First-principles data

BaFe2Al9 (11-20) surface (space group P6/mmm), terminated by 2 Al, with 2 Al and BaFe2Al3 beneath | r2SCAN | work function Φ: 4.01 eV
AlTi4N3 (space group P63/mmc), (10-10) surface, ending in AlTi2N2 over Ti4N2 | r2SCAN | surface formation energy: 2.66 J m⁻²
Cu2CdGeTe2S2 (space group C2), Mg_Cu, in the growth that favours it most | r²SCAN with HSE06 band edges | charge-state +1 formation energy (EF at the VB maximum): 0.30 eV | charge-state 0 formation energy (EF at the VB maximum): 1.34 eV | charge-state -1 formation energy (EF at the VB maximum): 2.89 eV
CaFeO3 (space group Pnma) | r2SCAN | cell volume per atom: 10.5 Å³ per atom